{"compound": "Ruddlesden–Popper Ba3Sn2O7", "method": "DFT (PBE)", "lowest optical phonon frequency at Γ (imaginary shown as negative) [cm^-1]": 68.88}
{"compound": "C2 Ti1 V1", "space_group": "R-3m", "method": "DFT (PBE)", "volume [Å³ per atom]": 9.6}